Simulation summary

Task: estimate the scalar-relativistic Hartree-Fock result for the Sr + Zr system (two neutral atoms in free space) (state: lowest found, energy reference: free atoms) (remark: not checked against measurements).
Answer: interaction energy (0.7 Å apart) 761.2 eV, interaction energy (0.8 Å apart) 485.2 eV, interaction energy (0.9 Å apart) 318.0 eV, interaction energy (1 Å apart) 211.8 eV, interaction energy (1.1 Å apart) 143.2 eV and interaction energy (1.2 Å apart) 96.71 eV

Task: estimate the scalar-relativistic LDA result for the Al + S system (two neutral atoms in free space) (state: lowest found, energy reference: free atoms) (remark: not checked against measurements).
Answer: interaction energy (0.125 Å apart) 10549.0 eV, interaction energy (0.15 Å apart) 7741.1 eV, interaction energy (0.2 Å apart) 4509.8 eV, interaction energy (0.25 Å apart) 2830.7 eV, interaction energy (0.3 Å apart) 1897.2 eV and interaction energy (0.35 Å apart) 1348.3 eV

Task: estimate the scalar-relativistic PBE0 result for an isolated pair of neutral Ar and Ga atoms (lowest electronic state found, relative to the separate atoms) (remark: not checked against measurements).
Answer: interaction energy (0.2 Å apart) 10434.7 eV, interaction energy (0.25 Å apart) 6419.0 eV, interaction energy (0.3 Å apart) 4136.2 eV, interaction energy (0.35 Å apart) 2801.8 eV, interaction energy (0.4 Å apart) 1987.9 eV and interaction energy (0.45 Å apart) 1462.0 eV

Task: estimate the scalar-relativistic CCSD(T) result for the Sn + W system (two neutral atoms in free space) (state: lowest found, energy reference: free atoms) (remark: not checked against measurements; lacks spin-orbit coupling, which matters here).
Answer: interaction energy (1.1 Å apart) 183.0 eV, interaction energy (1.2 Å apart) 120.4 eV, interaction energy (1.3 Å apart) 79.43 eV, interaction energy (1.4 Å apart) 52.29 eV, interaction energy (1.5 Å apart) 34.10 eV and interaction energy (1.6 Å apart) 22.01 eV

Q: What does scalar-relativistic LDA give for the B + Ta system (two neutral atoms in free space) (state: lowest found, energy reference: free atoms) (remark: not checked against measurements)?
A: The interaction energy (0.15 Å apart) is 10703.5 eV, the interaction energy (0.2 Å apart) is 5890.4 eV, the interaction energy (0.25 Å apart) is 3572.1 eV, the interaction energy (0.3 Å apart) is 2324.5 eV, the interaction energy (0.35 Å apart) is 1575.2 eV and the interaction energy (0.4 Å apart) is 1093.8 eV.

Q: What does scalar-relativistic CCSD(T) give for the Be + Kr system (two neutral atoms in free space) (state: lowest found, energy reference: free atoms) (remark: not checked against measurements)?
A: The interaction energy (1.4 Å apart) is 9.169 eV, the interaction energy (1.5 Å apart) is 6.486 eV, the interaction energy (1.6 Å apart) is 4.702 eV, the interaction energy (1.8 Å apart) is 2.687 eV, the interaction energy (2 Å apart) is 1.691 eV and the interaction energy (2.2 Å apart) is 1.118 eV.

Q: What does scalar-relativistic PBE0 give for the O + Co system (two neutral atoms in free space) (state: lowest found, energy reference: free atoms) (remark: not checked against measurements)?
A: The interaction energy (0.9 Å apart) is 36.58 eV, the interaction energy (1 Å apart) is 19.60 eV, the interaction energy (1.1 Å apart) is 9.084 eV, the interaction energy (1.2 Å apart) is 2.779 eV, the interaction energy (1.3 Å apart) is -0.767 eV and the interaction energy (1.4 Å apart) is -2.568 eV.

Task: estimate the scalar-relativistic PBE0 result for the In + Te system (two neutral atoms in free space) (state: lowest found, energy reference: free atoms) (remark: not checked against measurements).
Answer: interaction energy (0.8 Å apart) 724.9 eV, interaction energy (0.9 Å apart) 463.3 eV, interaction energy (1 Å apart) 293.6 eV, interaction energy (1.1 Å apart) 186.5 eV, interaction energy (1.2 Å apart) 119.5 eV and interaction energy (1.3 Å apart) 77.46 eV

Task: estimate the scalar-relativistic Hartree-Fock result for an isolated pair of neutral Kr and Mo atoms (lowest electronic state found, relative to the separate atoms) (remark: not checked against measurements).
Answer: interaction energy (0.7 Å apart) 743.4 eV, interaction energy (0.8 Å apart) 470.8 eV, interaction energy (0.9 Å apart) 306.4 eV, interaction energy (1 Å apart) 202.4 eV, interaction energy (1.1 Å apart) 135.7 eV and interaction energy (1.2 Å apart) 91.87 eV

Q: What does scalar-relativistic ωB97M-V give for the Ca + Ge system (two neutral atoms in free space) (state: lowest found, energy reference: free atoms) (remark: not checked against measurements)?
A: The interaction energy (0.2 Å apart) is 11712.6 eV, the interaction energy (0.25 Å apart) is 7138.6 eV, the interaction energy (0.3 Å apart) is 4619.1 eV, the interaction energy (0.35 Å apart) is 3160.1 eV, the interaction energy (0.4 Å apart) is 2265.0 eV and the interaction energy (0.45 Å apart) is 1650.1 eV.

Q: What does scalar-relativistic Hartree-Fock give for an isolated pair of neutral Cr and Ir atoms (lowest electronic state found, relative to the separate atoms) (remark: not checked against measurements; lacks spin-orbit coupling, which matters here)?
A: The interaction energy (1 Å apart) is 141.5 eV, the interaction energy (1.1 Å apart) is 86.73 eV, the interaction energy (1.2 Å apart) is 53.32 eV, the interaction energy (1.3 Å apart) is 33.23 eV, the interaction energy (1.4 Å apart) is 21.31 eV and the interaction energy (1.5 Å apart) is 14.22 eV.

Task: estimate the scalar-relativistic CCSD(T) result for an isolated pair of neutral Rb and Te atoms (lowest electronic state found, relative to the separate atoms) (remark: not checked against measurements).
Answer: interaction energy (0.9 Å apart) 374.9 eV, interaction energy (1 Å apart) 246.4 eV, interaction energy (1.1 Å apart) 167.6 eV, interaction energy (1.2 Å apart) 116.2 eV, interaction energy (1.3 Å apart) 80.84 eV and interaction energy (1.4 Å apart) 56.31 eV